Calculated properties

* AlTi<sub>3</sub>N<sub>2</sub> MAX phase: r2SCAN meta-GGA relative spread of the superconducting gap over the Fermi surface (r2SCAN, with any SOC correction) 50 %, defect-free London length λ<sub>L</sub> 89 nm, clean-limit coherence length (r2SCAN, with any SOC correction) 70 nm, λ⟨ω²⟩ (r2SCAN, with any SOC correction) 1149 meV², logarithmic average phonon frequency ω<sub>log</sub> in r2SCAN, including any spin-orbit correction 38.1 meV
* Tl4Si5O12 (C2/c): G₀W₀@r2SCAN theoretical minimum direct gap minus fundamental gap from G0W0, excluding exciton binding 0.00 eV
* Ga2 P1 Sb1 (R3m, rhombohedral): r2SCAN meta-GGA modulus of rigidity 42 GPa, elastic modulus 104 GPa
* Y3Se2S2 (C2/m): a search for other structures (r2SCAN, from learned potentials' guesses) relative energy of the lowest competing CSP structure (this crystal = 0) 2 meV per atom
* double perovskite Sr2CuTeO6: Boltzmann equation in the hybrid HSE06 ratio of coherences' conductivity κ<sub>C</sub> to total lattice thermal conductivity at 300 K (Boltzmann equation, HSE06) 18.80 %, average phonon linewidth-to-frequency ratio at 300 K from the Boltzmann transport equation with HSE06 5.43 %
* In2 Te8 Zn5 (C2, monoclinic): r2SCAN+rVV10 ΔE<sub>f</sub> -0.49 eV per atom
* N4 Nb1 Sc5 (C2/m, monoclinic): r2SCAN meta-GGA B<sub>0</sub> 154 GPa
* Mg2 Sc3 Zr1 (P4/mmm, tetragonal): r2SCAN meta-GGA modulus of rigidity 33 GPa, elastic modulus 83 GPa
* Ba1 O8 V3 (P2<sub>1</sub>/m, monoclinic), gap: HSE06, wavelength: 365, thickness: 500: r2SCAN+U with independent particles and HSE06's gap difference in optical absorption threshold between polarizations 0.14 eV, absorption coefficient at 365 nm 8.13 per μm, photovoltaic efficiency limit for an absorber thickness of 500 nm 3.7 %, ε<sub>∞</sub> (IPA) 4.58, Abbe number 14.5
* Bi2 Sn1 Sr2 (Immm, orthorhombic): r2SCAN+rVV10 average volume per atom 34.3 Å³ per atom
* In1 Ni2 Ti2 (P4<sub>2</sub>/mnm, tetragonal): phonons alone in r2SCAN, at 300 K electron λ<sub>mfp</sub> (300 K, r2SCAN, any SOC correction applied) 3.0 nm, resistivity due to phonon scattering at 300 K, calculated with the r2SCAN functional and any correction for spin-orbit interaction 60.87 μΩ-cm
* Ag1 Sb2 Y1 (P4/nmm, tetragonal): Ziman's formula (on r2SCAN's electron-phonon coupling, with PBEsol's spin-orbit correction) (1/ρ)(dρ/dT) of the phonon-limited resistivity at 300 K in r2SCAN with any SOC correction 0.350 % per K